Calculated properties

Within r2SCAN+SOC, orthorhombic Cu₂GeSe₃ (Imm2) ((010) in-plane biaxial strain of +1%, no out-of-plane cell relaxation) is found to have a density of states N(E) averaged over approximately E_F ± 0.2 eV of 0.141 states/eV per atom.
hcp Cd (P63/mmc) (at 6 GPa) was studied in optB86b-vdW (remark: doubtful: the k-mesh, or the interpolation on it, may be too coarse), where its density of states N(E) averaged over approximately E_F ± 0.2 eV equals 0.319 states/eV per atom, its avg. Fermi velocity v_F equals 11.38 10⁵ m/s, its ħω_p (directional average) equals 8.726 eV, its ħω_p,ab equals 7.866 eV, its Drude plasma frequency for light polarized along c equals 10.23 eV and its bulk resistivity × MFP, directional mean equals 9.195 10⁻¹⁶ Ω m².
Within OFR2, TiW2C2 (Immm) is found to have a density of states N(E) averaged over approximately E_F ± 0.2 eV of 0.419 states/eV per atom.
Within r2SCAN, Ba₂CoAgC (P4/mmm) (external pressure of 1.5 GPa) is found to have a density of states N(E) averaged over approximately E_F ± 0.2 eV of 0.538 states/eV per atom.
Within SOGGA, CdMn₂NAs (Cmcm) is found to have a density of states N(E) averaged over approximately E_F ± 0.2 eV of 0.499 states/eV per atom and a maximum local spin moment of 1.913 μ_B.
Within SCAN, Nb₂CuAl (I4/mmm) is found to have a density of states N(E) averaged over approximately E_F ± 0.2 eV of 0.484 states/eV per atom and an avg. Fermi velocity v_F of 5.201 10⁵ m/s.
La2Rh (P-3m1) was studied in vdW-DF, where its density of states N(E) averaged over approximately E_F ± 0.2 eV equals 1.127 states/eV per atom, its avg. Fermi velocity v_F equals 3.322 10⁵ m/s, its ħω_p (directional average) equals 3.623 eV, its ħω_p,ab equals 3.651 eV, its Drude plasma frequency for light polarized along c equals 3.565 eV and its bulk resistivity × MFP, directional mean equals 15.46 10⁻¹⁶ Ω m².
Within HSE06, ScRh₂NiB (P4/mmm) is found to have a density of states N(E) averaged over approximately E_F ± 0.2 eV of 0.038 states/eV per atom, a shear modulus (VRH average) of 98.20 GPa, an E_VRH of 254.3 GPa, an elastic modulus C11 of 404.3 GPa, an elastic modulus C12 of 131.7 GPa and an elastic modulus C13 of 107.2 GPa.
NiAl₄ (R-3m) was studied in AM05, where its density of states N(E) averaged over approximately E_F ± 0.2 eV equals 0.417 states/eV per atom.
Within PBEsol, LaHf3 (Cmmm) is found to have a density of states N(E) averaged over approximately E_F ± 0.2 eV of 1.295 states/eV per atom, an avg. Fermi velocity v_F of 3.663 10⁵ m/s, a ħω_p (directional average) of 5.077 eV and a bulk resistivity × MFP, directional mean of 8.358 10⁻¹⁶ Ω m².
Mo₂BSi (P6₃/mmc) (lattice parameters set to Mo₂BGe values) was studied in LDA, where its density of states N(E) averaged over approximately E_F ± 0.2 eV equals 0.530 states/eV per atom.
Within AM05, NiCu₂In₄ (R-3m) (+3% equibiaxial strain in (0001)) is found to have a density of states N(E) averaged over approximately E_F ± 0.2 eV of 0.436 states/eV per atom and a mean in-plane stress (negative in compression) of 2.833 GPa.
Within r2SCAN, In₂NP (R3m) is found to have a density of states N(E) averaged over approximately E_F ± 0.2 eV of 0.074 states/eV per atom.
Within LDA (VWN), InGeTe2 (R-3m) is found to have a density of states N(E) averaged over approximately E_F ± 0.2 eV of 0.440 states/eV per atom and an avg. Fermi velocity v_F of 7.177 10⁵ m/s.
PdCu₂ (C2/m) (external pressure of 4 GPa) was studied in r2SCAN, where its density of states N(E) averaged over approximately E_F ± 0.2 eV equals 0.306 states/eV per atom.
Within PBEsol, Sr₄As₂N (I4/mmm) (remark: doubtful: the average over energy may be far from the value at the Fermi level itself, and can even change the other way) is found to have a density of states N(E) averaged over approximately E_F ± 0.2 eV of 0.699 states/eV per atom.
Within PBEsol, MoNb2CN2 (I4/mmm) is found to have a density of states N(E) averaged over approximately E_F ± 0.2 eV of 0.502 states/eV per atom.
Y₃PdZn₂ (P-3m1) was studied in PBEsol, where its density of states N(E) averaged over approximately E_F ± 0.2 eV equals 0.572 states/eV per atom, its shear modulus (VRH average) equals 36.41 GPa, its E_VRH equals 94.51 GPa, its elastic modulus C11 equals 130.6 GPa, its elastic modulus C12 equals 56.61 GPa and its elastic modulus C13 equals 47.61 GPa.
Cs₂NaCdF₆ (Fm-3m) (+2.4% equibiaxial strain in (001)) was studied in WC, where its density of states N(E) averaged over approximately E_F ± 0.2 eV equals 0.862 states/eV per atom.
Within HSE06, Sr₂N₂F (C2/c) is found to have a density of states N(E) averaged over approximately E_F ± 0.2 eV of 0.165 states/eV per atom.
Within r2SCAN+SOC, ZrCu₂Ga (Fm-3m) is found to have a density of states N(E) averaged over approximately E_F ± 0.2 eV of 0.281 states/eV per atom and an avg. Fermi velocity v_F of 7.934 10⁵ m/s.
Within LDA, Cd2AuAg (Fm-3m) is found to have a density of states N(E) averaged over approximately E_F ± 0.2 eV of 0.251 states/eV per atom and an avg. Fermi velocity v_F of 14.46 10⁵ m/s.
Within r2SCAN, MnP-type VS ([001], [100] shear strain component = +1.5%) is found to have a density of states N(E) averaged over approximately E_F ± 0.2 eV of 0.870 states/eV per atom, a strain energy of 1.171 meV per atom and a shear stress τ of 1.834 GPa.
GeSiC (P3m1) was studied in HSE12s, where its density of states N(E) averaged over approximately E_F ± 0.2 eV equals 0.145 states/eV per atom.
Within LDA, NbRu2Al (Fm-3m) is found to have a density of states N(E) averaged over approximately E_F ± 0.2 eV of 0.089 states/eV per atom.
Within r2SCAN, Zr₂NbCo₂ (Immm) ((001) in-plane biaxial strain of +3.6%, no out-of-plane cell relaxation) is found to have a density of states N(E) averaged over approximately E_F ± 0.2 eV of 0.876 states/eV per atom, a strain energy of 48.15 meV per atom and a mean in-plane stress (negative in compression) of 11.73 GPa.
Within BEEF-vdW, TaSi₂CGe₂ (Imm2) is found to have a density of states N(E) averaged over approximately E_F ± 0.2 eV of 0.328 states/eV per atom.
TiRhCuSi₂ (I-4m2) (lattice parameters set to ZrRhCuSi₂ values) was studied in PBEsol, where its density of states N(E) averaged over approximately E_F ± 0.2 eV equals 0.574 states/eV per atom, its ħω_p (directional average) equals 3.139 eV, its ħω_p,ab equals 3.074 eV, its Drude plasma frequency for light polarized along c equals 3.264 eV, its bulk resistivity × MFP, directional mean equals 16.33 10⁻¹⁶ Ω m² and its ρλ figure of merit for basal-plane transport equals 16.66 10⁻¹⁶ Ω m².
Ag₅Al (P4/mmm) ([100] axis strained uniaxially by +1.5%) was studied in HSE06, where its density of states N(E) averaged over approximately E_F ± 0.2 eV equals 0.244 states/eV per atom, its strain energy equals 1.399 meV per atom and its tension-positive uniaxial stress equals 1.703 GPa.
InGa3NAs3 (Pm) (+1% biaxial strain in the (010) plane) was studied in HSE06, where its density of states N(E) averaged over approximately E_F ± 0.2 eV equals 0.018 states/eV per atom, its strain energy equals 2.375 meV per atom and its mean in-plane stress (negative in compression) equals 1.814 GPa.
Within LDA, CaNiGe (P4/nmm) is found to have a density of states N(E) averaged over approximately E_F ± 0.2 eV of 0.724 states/eV per atom.
Within HISS, Ca₂NiPt₃ (R-3m) is found to have a density of states N(E) averaged over approximately E_F ± 0.2 eV of 0.585 states/eV per atom.